Calculated properties

r2SCAN+rVV10 run on RuO2/o-Hf0.5Zr0.5O2/RuO2 stack in short circuit ((001)-oriented Pca2_1 film, O-terminated (100) electrodes), 8 cation planes thick, ordered alloy, rutile RuO2 strained to fit the film, abrupt single-domain model, polarization counted from cubic fluorite, with 1 O added for each outermost cation at its top interface, polarized away from the top interface, planes counted from the interface that the polarization points away from (remark: not checked against measurements) finished: layer-averaged cation Bader charge (cation layer 1) = 2.65 e, layer-averaged cation Bader charge (cation layer 2) = 2.67 e, layer-averaged cation Bader charge (cation layer 3) = 2.67 e, layer-averaged cation Bader charge (cation layer 4) = 2.67 e, layer-averaged cation Bader charge (cation layer 5) = 2.67 e, layer-averaged cation Bader charge (cation layer 6) = 2.67 e
r2SCAN+rVV10 run on a shorted capacitor of polar (Pca21) Hf0.5Zr0.5O2 (001) between Nb(110) electrodes, 8 cation planes thick, ordered alloy, bcc Nb strained to fit the film, abrupt single-domain model, polarization counted from cubic fluorite, polarized from bottom to top, with one O moved from the film's outermost layer into the electrode at the bottom interface, one per 79 Å², neutral cell, planes counted from the interface that the polarization points away from (remark: not checked against measurements) finished: layer-averaged cation Bader charge (cation layer 1) = 2.28 e, layer-averaged cation Bader charge (cation layer 2) = 2.67 e, layer-averaged cation Bader charge (cation layer 3) = 2.67 e, layer-averaged cation Bader charge (cation layer 4) = 2.67 e, layer-averaged cation Bader charge (cation layer 5) = 2.67 e, layer-averaged cation Bader charge (cation layer 6) = 2.67 e
r2SCAN+rVV10 run on short-circuited TiN(111)/Al0.67Sc0.33N(0001)/TiN(111) capacitor with a wurtzite film and Ti-terminated electrodes, 8 cation planes thick, ordered alloy with zigzag chains of the rarer cation, rock-salt TiN strained to fit the film, abrupt single-domain model, with Nb in place of the metal of the electrode's first plane at its top interface, polarized away from the top interface, planes counted from the interface that the polarization points away from (remark: not checked against measurements; the electrode is strained by up to 5.6%) finished: layer-averaged cation Bader charge (cation layer 1) = 2.16 e, layer-averaged cation Bader charge (cation layer 2) = 2.23 e, layer-averaged cation Bader charge (cation layer 3) = 2.23 e, layer-averaged cation Bader charge (cation layer 4) = 2.22 e, layer-averaged cation Bader charge (cation layer 5) = 2.23 e, layer-averaged cation Bader charge (cation layer 6) = 2.23 e
r2SCAN+rVV10 run on TiN/o-Hf0.5Zr0.5O2/TiN stack in short circuit ((001)-oriented Pca2_1 film, Ti-terminated (111) electrodes), 8 cation planes thick, ordered alloy, rock-salt TiN strained to fit the film, abrupt single-domain model, polarization counted from cubic fluorite, with 1/2 O added and 1/2 H added for each outermost cation at its top interface, polarized toward the top interface, planes counted from the interface that the polarization points away from (remark: not checked against measurements) finished: layer-averaged cation Bader charge (cation layer 1) = 2.21 e, layer-averaged cation Bader charge (cation layer 2) = 2.67 e, layer-averaged cation Bader charge (cation layer 3) = 2.67 e, layer-averaged cation Bader charge (cation layer 4) = 2.67 e, layer-averaged cation Bader charge (cation layer 5) = 2.67 e, layer-averaged cation Bader charge (cation layer 6) = 2.67 e
r2SCAN+rVV10 run on NbN/o-Hf0.5Zr0.5O2/NbN stack in short circuit ((001)-oriented Pca2_1 film, Nb-terminated (111) electrodes), 8 cation planes thick, ordered alloy, rock-salt NbN strained to fit the film, abrupt single-domain model, polarization counted from cubic fluorite, polarized from bottom to top, with one O moved from the film's outermost layer into the electrode at the top interface, one per 79 Å², neutral cell, planes counted from the interface that the polarization points away from (remark: not checked against measurements; an electrode reconstructed) finished: layer-averaged cation Bader charge (cation layer 1) = 2.29 e, layer-averaged cation Bader charge (cation layer 2) = 2.66 e, layer-averaged cation Bader charge (cation layer 3) = 2.67 e, layer-averaged cation Bader charge (cation layer 4) = 2.67 e, layer-averaged cation Bader charge (cation layer 5) = 2.67 e, layer-averaged cation Bader charge (cation layer 6) = 2.67 e
r2SCAN+rVV10 run on parallel-plate capacitor of wurtzite-type AlN(0001) with both Pt(111) plates grounded, 8 cation planes thick, fcc Pt strained to fit the film, abrupt single-domain model, with 1 N added for each outermost cation at its top interface, polarized away from the top interface, planes counted from the interface that the polarization points away from (remark: not checked against measurements; an electrode reconstructed) finished: layer-averaged cation Bader charge (cation layer 1) = 2.39 e, layer-averaged cation Bader charge (cation layer 2) = 2.40 e, layer-averaged cation Bader charge (cation layer 3) = 2.40 e, layer-averaged cation Bader charge (cation layer 4) = 2.40 e, layer-averaged cation Bader charge (cation layer 5) = 2.40 e, layer-averaged cation Bader charge (cation layer 6) = 2.40 e
r2SCAN+rVV10 run on parallel-plate capacitor of wurtzite-type Al0.67Sc0.33N(0001) with both Mo(110) plates grounded, 8 cation planes thick, ordered alloy with zigzag chains of the rarer cation, bcc Mo strained to fit the film, abrupt single-domain model, with Nb in place of the metal of the electrode's first plane at its top interface, polarized away from the top interface, planes counted from the interface that the polarization points away from (remark: not checked against measurements) finished: layer-averaged cation Bader charge (cation layer 1) = 2.17 e, layer-averaged cation Bader charge (cation layer 2) = 2.22 e, layer-averaged cation Bader charge (cation layer 3) = 2.23 e, layer-averaged cation Bader charge (cation layer 4) = 2.22 e, layer-averaged cation Bader charge (cation layer 5) = 2.22 e, layer-averaged cation Bader charge (cation layer 6) = 2.22 e
r2SCAN+rVV10 run on short-circuited RhAl(001)/Al0.67Sc0.33N(0001)/RhAl(001) capacitor with a wurtzite film and Rh-terminated electrodes, 8 cation planes thick, ordered alloy with zigzag chains of the rarer cation, CsCl-type RhAl strained to fit the film, abrupt single-domain model, polarized from bottom to top, with one N moved from the film's outermost layer into the electrode at the bottom interface, one per 83 Å², neutral cell, planes counted from the interface that the polarization points away from (remark: not checked against measurements; the electrode is strained by up to 5.3%) finished: layer-averaged cation Bader charge (cation layer 1) = 2.15 e, layer-averaged cation Bader charge (cation layer 2) = 2.23 e, layer-averaged cation Bader charge (cation layer 3) = 2.23 e, layer-averaged cation Bader charge (cation layer 4) = 2.22 e, layer-averaged cation Bader charge (cation layer 5) = 2.23 e, layer-averaged cation Bader charge (cation layer 6) = 2.22 e
r2SCAN+rVV10 run on TaN/o-Hf0.5Zr0.5O2/TaN stack in short circuit ((001)-oriented Pca2_1 film, Ta-terminated (111) electrodes), 8 cation planes thick, ordered alloy, rock-salt TaN strained to fit the film, abrupt single-domain model, polarization counted from cubic fluorite, with 1/2 O removed and 1/2 N added for each outermost cation at its top interface, polarized toward the top interface, planes counted from the interface that the polarization points away from (remark: not checked against measurements; an electrode reconstructed) finished: layer-averaged cation Bader charge (cation layer 1) = 2.26 e, layer-averaged cation Bader charge (cation layer 2) = 2.66 e, layer-averaged cation Bader charge (cation layer 3) = 2.67 e, layer-averaged cation Bader charge (cation layer 4) = 2.67 e, layer-averaged cation Bader charge (cation layer 5) = 2.67 e, layer-averaged cation Bader charge (cation layer 6) = 2.66 e
r2SCAN+rVV10 run on RuAl/Hf0.5Zr0.5O2/RuAl capacitor (polar Pca2_1 (001) film, (110) electrodes, short-circuited), 8 cation planes thick, ordered alloy, CsCl-type RuAl strained to fit the film, abrupt single-domain model, polarization counted from cubic fluorite, with 1/2 O removed and 1/2 N added for each outermost cation at its top interface, polarized toward the top interface, planes counted from the interface that the polarization points away from (remark: not checked against measurements) finished: layer-averaged cation Bader charge (cation layer 1) = 2.49 e, layer-averaged cation Bader charge (cation layer 2) = 2.67 e, layer-averaged cation Bader charge (cation layer 3) = 2.67 e, layer-averaged cation Bader charge (cation layer 4) = 2.67 e, layer-averaged cation Bader charge (cation layer 5) = 2.67 e, layer-averaged cation Bader charge (cation layer 6) = 2.67 e